Computed values

monoclinic hafnium(IV) oxide, Co_{i}, charge +2, spin 1/2, about Ci symmetry, nucleus: Hf with 7 O at 2.02 to 2.27 Å, 3.29 Å from the atom with the most spin, mean of 2 alike
functional: DD-PBE0 on HSE06 geometries
remark: hardly checked against measurements for such a metal; the isotropic part lacks core polarization
A_iso(¹⁷⁷Hf): 2.18 MHz
axial part (A∥ − A_iso)/2 of the ¹⁷⁷Hf hyperfine tensor: 0.17 MHz

hafnon (hafnium(IV) silicate), V_{O}, charge -1, spin 1/2, about Cs symmetry, nucleus: Hf with 7 O at 2.11 to 2.26 Å, 3.36 Å from the atom with the most spin
functional: HSE06 hybrid DFT
remark: hardly checked against measurements for such a metal; this charge is never the stable one; the orbital term is left out, and may be large; the isotropic part lacks core polarization
A_iso(¹⁷⁷Hf): 70.0 MHz
axial part (A∥ − A_iso)/2 of the ¹⁷⁷Hf hyperfine tensor: 8.59 MHz

ordered Hf0.5Zr0.5O2 [Pc, No. 7], La_{Zr}, polar orthorhombic phase, Hf and Zr in alternate (001) planes, charge 0, spin 1/2, about C1 symmetry, nucleus: Hf with 7 O at 2.02 to 2.27 Å, 4.02 Å from the atom with the most spin
functional: DD-PBE0 on HSE06 geometries
remark: a lower, rearranged state exists; the isotropic part lacks core polarization
A_iso(¹⁷⁷Hf): 15.7 MHz
axial part (A∥ − A_iso)/2 of the ¹⁷⁷Hf hyperfine tensor: 5.01 MHz